Simulation summary

We ran DFT-r2SCAN on a neutral K vacancy defect (Vac_K) (13-fold site) in K2Na2SSe in P4mm (24-atom cell, from the pure elements) and found that its energy of formation is 3.3 eV.
When a neutral Ru vacancy defect (Vac_Ru) in SrLaRu2Si2 in P4mm (24-atom cell, from the pure elements) is calculated with DFT-r2SCAN, the energy of formation is 2.4 eV.
When a neutral Nb vacancy defect (Vac_Nb) (next to 3 Al, 3 Co, 9 Fe and 1 Nb) in Nb3Fe7CoAl in P3m1 (36-atom cell, from the pure elements) is calculated with DFT-HSE06 (remark: not the ground state; doubtful: it includes the strain energy of another functional's geometry), the energy of formation is 3.3 eV.
We ran MACE-MPA-0 (machine-learned potential) on neutral antisite Mn on the Li sublattice (Mn_Li) (site 1 of 2) in Li2MnZrSe4 in P2/m (32-atom cell, from the pure elements) (remark: not the ground state) and found that its energy of formation is 1.9 eV.